Simulation summary

## bare W(110) surface, reaction MoCl5 → MoCl5* (between the inhibitors) at a full inhibitor layer of iodoethane (bound by EtI → C2H4* + I* + ½ H2; 2.7 per nm²), 1.48 nm² surface unit cell, gas-phase pressure of 10 Pa
transition-state theory on r2SCAN+rVV10 results
remark: not checked against measurements; from a constrained structure, not a true saddle; the inhibitors move aside, over an unknown barrier; the top may be a constrained point on the way into the layer; with estimated vibrations
log10 of the backward rate constant (s⁻¹) at 400 °C: 6.5

## oxidative addition reaction IrCl(CO)₃ + H₂ → IrH₂Cl(CO)₃ in the gas phase
PW6B95-D3(BJ)//ωB97X-D3(BJ) results
remark: the same calculation in ωB97M-V missed its lab check on transition metals' reaction enthalpies
ΔH of reaction at 298 K: -13.1 kJ/mol

## adlayer of atomic N on Si-terminated IrSi(011) (axes b < a < c), in-plane cell area 1.57 nm²
rev-vdW-DF2 results
remark: the surface itself rearranges
electron work function at a surface coverage of 7.6 nm⁻²: 5.57 eV
mean Bader partial charge summed over each adsorbate, at 7.6 adsorbates per square nanometer: -1.70 e

## HF(a) → F(a) + H(a) dissociation step on the Mo(110) facet
RPBE//rev-vdW-DF2 results
activation energy from the adsorbed reactant: 0.16 eV
saddle-point energy with respect to the gaseous reactant: 0.11 eV

## amorphous InGaZnO4 of low density (5.53 g/cm³), Ga atom (bonded to 4 O; 3.25 Å from the defect) at interstitial H (charge +1; as a hydroxyl; nearest metals Zn at 2.6 Å, In at 2.7 Å, In at 2.8 Å, Ga at 3.2 Å and Ga at 3.2 Å)
HSE06 on r2SCAN geometries results
remark: such values missed their lab check; a learned potential made the glass; includes a lasting rearrangement of the glass; the sign means little, as η is near 1
⁷¹Ga C_Q: -14.6 MHz

## bare NiAl(110), Ti atom (in I3Ti; bonded to 3 I, and to Ni of the surface) of reacted TiI4 (split into I3Ti (on Ni) and I (on Al and Ni)), coverage 1.08 per nm²
PBEsol ΔSCF on r2SCAN+rVV10 geometries results
remark: its lab check passed, but had no case like this; its calibration, in a metal, may not carry over; other products may be lower; less sure for a transition metal in a compound
Ti 2p3/2 BE (vs. EF, one-point calibration to experiment): 454.80 eV

## gas-phase dissociative electron attachment e⁻ + IrCp(PMe3) → Ir(PMe3) + Cp⁻
B2GP-PLYP-D3(BJ)//ωB97X-D3(BJ) results
remark: not checked against measurements
thermochemical threshold at 0 K: 1.36 eV

## β-Si3N4 (P63/m), C on N's site, 2c (on the threefold axis) N site, neutral, 1 unpaired electron, 1e20 defects/cm³, averaged over directions
r2SCAN + T-matrix and Boltzmann transport results
remark: this method missed its lab check; leaves out scattering by the defect's spin or reorientation; this method makes the pure crystal's conductivity far too high
κL (300 K, defect mass perturbation only): 203 W/(m K)
κ_lat at 300 K with the defect modeled as a pure force-constant perturbation: 177 W/(m K)